Cu6InBi in Pmm2, orthorhombic, (001) biaxial strain, ε = +1.5% by PBE -> density of states within about 0.2 eV of the Fermi level 0.300 states/eV per atom, energy relative to the unstrained cell 2.172 meV/atom, mean in-plane stress, positive in tension 1.563 GPa
Au4SnSb in R3, at 8 GPa by PBE -> density of states within about 0.2 eV of the Fermi level 0.351 states/eV per atom
BaMgPCl in P4/nmm, tetragonal by PBEsol -> density of states within about 0.2 eV of the Fermi level 0.144 states/eV per atom
NbPBr in P-6m2 by optB88-vdW (remark: doubtful) -> density of states within about 0.2 eV of the Fermi level 0.514 states/eV per atom